First-principles data

Formula; System; Functional; Remark; C_Q(⁶⁷Zn) [MHz]
a-GaZnO (Ga:Zn = 1:2); "Zn atom (bonded to 4 O; to 5 O without the defect; 3.40 Å from the defect) at an O vacancy holding one H (charge -1; as H on metal; the missing O was bonded to 1 Ga and 3 Zn; nearest metals Zn at 1.8 Å, Zn at 1.9 Å, Ga at 2.3 Å, Zn at 2.4 Å and Zn at 3.3 Å)"; HSE06 on r²SCAN geometries; "such values missed their lab check; a learned potential made the glass; metals trap two of the electrons, and in HSE06 such forms are almost never as stable as charge +1; includes a lasting rearrangement of the glass; the sign means little, as η is near 1"; -27.0